HSE06 predicts that H at an interstitial site in amorphous In-Ga-Zn oxide (In:Ga:Zn = 4:1:1 at. ratio) (2-In environment, 4-site mean) (remark: a learned potential made the glass; not checked against measurements; in r2SCAN it would probably ionise first at some sites) has an easiest single-hop barrier for hydrogen migration among the metal cations, charge state -1 of 1.16 eV.